fluorite-type SrCl₂ (No. 225) / HSE06 / theoretical band gap Eg: 6.66 eV [measured: band gap = 7.5 eV]
tarapacaite (CrK₂O₄) / r2SCAN, of the electrons alone, at long wavelengths / birefringence Δn: 0.018 / refractive index: 1.660 [measured: refractive index = 1.7261 (tarapacaite, at 589 nm)]
BaBO₃H (No. 14) / HSE06 / theoretical min. direct gap: 6.48 eV
Cu3Ge4As7 (R3) / PBEsol, at 300 K with vibrations / PBEsol volume at 300 K including vibrational effects: 21.48 Å3/atom
antiperovskite SnLa₃C / r2SCAN / crystallographic density Dx: 6.37 g/cm³ / E_compound − E_competing phases: -19 meV atom⁻¹ / total DOS at the Fermi energy: 0.48 per eV per atom
Zr₂PbGeO₈ (No. 121) / r2SCAN, of the electrons alone, at long wavelengths / refractive index: 2.344 / birefringence Δn: 0.017
MoTe₂O₇ (No. 14) / r2SCAN (remark: without LO-TO splitting) / maximum zone-center phonon frequency (no LO-TO splitting): 943 1/cm
ThBC (No. 63) / r2SCAN / crystallographic density Dx: 9.61 g/cm³ / E_compound − E_competing phases: 52 meV atom⁻¹ / cohesive energy: 7.11 eV atom⁻¹ / total DOS at the Fermi energy: 0.54 per eV per atom [measured: ThBC (P4122): density = 9.47 g/cm³ (from unit cell)]
AuLi₂H₂ (No. 139) / r2SCAN / average volume per atom: 10.8 Å3/atom
Sb₃O₅F₃ (No. 1) / the Bethe-Salpeter equation (on r2SCAN's bands) / S1 exciton binding energy (BSE): 0.879 eV / first bright exciton energy above S1: 0.000 meV / total oscillator strength of the lowest bright exciton: 0.13 per nm³ / singlet–triplet energy gap ΔEST: 182.3 meV
ZnSrN (No. 129) / r2SCAN, from the optical spectrum / intraband plasma energy ħω_p: 3.23 eV
PtNa₂Br₆ (No. 147) / r2SCAN+rVV10 / average volume per atom: 29.6 Å3/atom
Pb3Ti2O7 (Cmc21) / r2SCAN+rVV10 / net magnetic moment μ: 0.00 Bohr magnetons per atom
CdRbF₃ (No. 148) / r2SCAN / static dielectric constant ε0: 5.5
Si₈BAs (No. 1), compare: mixture / PBE against the same mixture / PBE energy relative to the mixture of competing phases: 38 meV atom⁻¹
Nb₂CsTe₄ (No. 25) / vdW-DF3-opt2 / average volume per atom: 33.1 Å3/atom